Simulation summary

Compound	Space group	Case	Method	Remark	Result
TiTaC₂	P4/mmm	neutral Ta-site vacancy (V_Ta), 32 atoms/cell	r2SCAN+SOC	-	density of states within about 0.4 eV of the Fermi energy 0.243 states/eV per atom
hematite (Fe₂O₃)	-	substitutional P impurity at the O site (P_O), P doping level: 16.7%	r²SCAN	doubtful: two programs disagree under PBEsol	density of states within about 0.4 eV of the Fermi energy 0.401 states/eV per atom
Zr₂TiN₃	P3̄m1	substitutional Hf impurity at the Zr site (Hf_Zr), site fraction 1/8	r2SCAN+D3(BJ)+SOC	-	density of states within about 0.4 eV of the Fermi energy 0.334 states/eV per atom
rock salt HfN	-	neutral N interstitial (Nᵢ), 32 atoms/cell	optB86b-vdW	-	density of states within about 0.4 eV of the Fermi energy 0.291 states/eV per atom
CdNiTiTe₄	-	neutral Cd-site vacancy (V_Cd) in a sheet, 28 atoms/cell	GGA-PBE	-	density of states within about 0.4 eV of the Fermi energy 0.871 states/eV per atom; degree of spin polarisation around EF 0.10 %; maximum spin magnetic moment on a single atom 0.441 Bohr magnetons
FeCoPtNi	Pmmm	-	GGA-PBEsol	-	density of states within about 0.4 eV of the Fermi energy 0.846 states/eV per atom; degree of spin polarisation around EF -38.54 %; maximum spin magnetic moment on a single atom 2.847 Bohr magnetons
TaNb₂C₃	Immm	substitutional Bi impurity at the Ta site (Bi_Ta), +2% biaxial strain in the (001) plane (cubic {110}), 1 in 5 substituted	r²SCAN	-	density of states within about 0.4 eV of the Fermi energy 0.293 states/eV per atom
LaPb₃	P4/mmm	neutral La interstitial (Laᵢ), biaxial ε∥ = +1% on (001), 32 atoms/cell	LDA	-	density of states within about 0.4 eV of the Fermi energy 0.585 states/eV per atom
Ca₂Sc₂CP₂	P6̄m2	substitutional Ge impurity at the P site (Ge_P), Ge doping level: 12.5%	r²SCAN	-	density of states within about 0.4 eV of the Fermi energy 0.266 states/eV per atom
AlB2-type TiB₂	-	-	optB86b-vdW	-	density of states within about 0.4 eV of the Fermi energy 0.131 states/eV per atom
ordered TiSi₀.₅Ge₀.₅	Pmmm	neutral Ti-site vacancy (V_Ti) (site 1 of 2), -1.2% biaxial epitaxial strain on (100) (ordered-phase indexing), 32-atom simulation cell	r²SCAN	-	density of states within about 0.4 eV of the Fermi energy 0.605 states/eV per atom
Ti4GaC2Bi	P-6m2	neutral Bi vacancy, 32-atom cell	GGA-PBE	-	density of states within about 0.4 eV of the Fermi energy 0.494 states/eV per atom
Cs₂TaCl₆	Fm3̄m	-	r²SCAN	doubtful: the average over energy may be far from the value at the Fermi level itself, and can even change the other way	density of states within about 0.4 eV of the Fermi energy 0.555 states/eV per atom
TaNb3N4	Pmm2	neutral Nb vacancy (site 3 of 3), 32-atom cell	GGA-PBEsol	-	density of states within about 0.4 eV of the Fermi energy 0.262 states/eV per atom
Mo₃Ru₆Co	P3m1	substitutional Cr impurity at the Mo site (Cr_Mo) (site 1 of 3), Cr doping level: 16.7%	r²SCAN	-	density of states within about 0.4 eV of the Fermi energy 0.925 states/eV per atom; degree of spin polarisation around EF -4.65 %; maximum spin magnetic moment on a single atom 2.342 Bohr magnetons
Si₂GeC	P4̄m2	-	MS2	-	density of states within about 0.4 eV of the Fermi energy 0.136 states/eV per atom
ordered InTe₀.₅Se₀.₅	P4/mmm	-	r²SCAN	-	density of states within about 0.4 eV of the Fermi energy 0.377 states/eV per atom; Hill-averaged shear modulus GH 23.41 GPa; polycrystalline Young's modulus (Hill) 60.83 GPa; E_mix (ref. InTe and InSe, both Fm3̄m) 24.73 meV atom⁻¹; VRH Poisson's ratio 0.299; longitudinal wave velocity of the polycrystalline aggregate 3.542 km/s
Sr	Im3̄m	substitutional Cs impurity (Cs_Sr), Cs doping level: 3.12%	GGA-PBEsol	doubtful: the average over energy may be far from the value at the Fermi level itself, and can even change the other way	density of states within about 0.4 eV of the Fermi energy 1.293 states/eV per atom
Sr₂Ni₂SiGe	Pmm2	substitutional As impurity at the Ge site (As_Ge), site fraction 1/4	r²SCAN	-	density of states within about 0.4 eV of the Fermi energy 0.749 states/eV per atom
NbMoW2Se8	Pmm2	-	GFN1-xTB (tight binding)	-	density of states within about 0.4 eV of the Fermi energy 0.378 states/eV per atom; E_mix (ref. NbW₃Se₈ and NbMo₃Se₈, both Pmm2) -18.70 meV atom⁻¹
RuPtCu₂Al₈	C222	-	GGA-PBE	-	density of states within about 0.4 eV of the Fermi energy 0.421 states/eV per atom
MoRuN₂	P6₃/mmc	neutral N-site vacancy (V_N), 32 atoms/cell	LDA	-	density of states within about 0.4 eV of the Fermi energy 0.680 states/eV per atom
ordered Al₀.₅Ga₀.₅	P4/mmm	-	rVV10	-	density of states within about 0.4 eV of the Fermi energy 0.377 states/eV per atom
WCo₃	Pm3̄m	neutral interstitial B (Bᵢ), 32 atoms/cell	PBE+rVV10L	-	density of states within about 0.4 eV of the Fermi energy 0.779 states/eV per atom; degree of spin polarisation around EF -7.18 %; cell spin magnetic moment 3.691 Bohr magnetons; maximum spin magnetic moment on a single atom 0.260 Bohr magnetons
IrNi3Si4	Pm	neutral Ir interstitial, 32-atom cell	r²SCAN	-	density of states within about 0.4 eV of the Fermi energy 0.269 states/eV per atom
ordered GaAs₀.₅Sb₀.₅	R3m	-	r2SCAN+D3(BJ)-ATM	-	density of states within about 0.4 eV of the Fermi energy 0.025 states/eV per atom
GeSi2C2Sn	I-4m2	-	r2SCAN+rVV10	-	density of states within about 0.4 eV of the Fermi energy 0.107 states/eV per atom
RuNiAl₂	Fm3̄m	substitutional Pt impurity at the Ni site (Pt_Ni), site fraction 1/8	rev-vdW-DF2	-	density of states within about 0.4 eV of the Fermi energy 0.370 states/eV per atom
ReMoO₆	P4mm	substitutional vanadium impurity at the Mo site, site fraction 1/4	RPBE	-	density of states within about 0.4 eV of the Fermi energy 0.158 states/eV per atom
SnSi₃C₂Ge₂	P3m1	substitutional In impurity at the Sn site (In_Sn), site fraction 1/4	PBE+D3	-	density of states within about 0.4 eV of the Fermi energy 0.120 states/eV per atom
C54-TiSi₂	-	substitutional Mo impurity at the Ti site (Mo_Ti), site fraction 1/12	GGA-PBEsol	-	density of states within about 0.4 eV of the Fermi energy 0.324 states/eV per atom
Pt₅InP	P4/mmm	substitutional Zn impurity at the In site (Zn_In), site fraction 1/4	GGA-PBEsol	-	density of states within about 0.4 eV of the Fermi energy 0.277 states/eV per atom